First-principles data

Q: What does rev-vdW-DF2 give for the band of the symmetric C-H stretch of CH3 bonded to C (one mode per cell) at the reacting site after the step Si-H* + Hf(NEtMe)4 → Si-NEtMe* + HfH(NEtMe)3 on H–Si(100)(2×1) with one Si–H bond per dimer atom (1.2 nm² cell) (remark: not checked against measurements; the product may have lower forms)?
A: The infrared intensity per cell for polarization perpendicular to the surface is 1.0 km/mol.

Q: What does PBEsol give for the band of the symmetric C-H stretch of CH3 bonded to N (2 modes per cell) at the reacting site after the step O-H* + Mo(NtBu)2(NMe2)2 → O-Mo(NtBu)2(NMe2)* + HNMe2 on α-cristobalite SiO2(101) with 4.9 single silanols per nm² (1.6 nm² cell) (remark: not checked against measurements; the product may have lower forms)?
A: The infrared intensity per cell for polarization perpendicular to the surface is 21 km/mol.

Task: estimate the r²SCAN+rVV10 result for the band of the symmetric N-H stretch of hydrogen-bonded NH2 bonded to Si (one mode per cell) at the reacting site before the step N-MoF5* + N2H4 → N-MoF4(NHNH2)* + HF (earlier: MoF6 binds at N-H and loses F as HF; one surface proton had also moved) on β-Si3N4(0001) with 6.0 NH2 and 6.0 NH per nm² (1.5 nm² cell) (remark: not checked against measurements).
Answer: infrared intensity per cell for polarization perpendicular to the surface 3.5 km/mol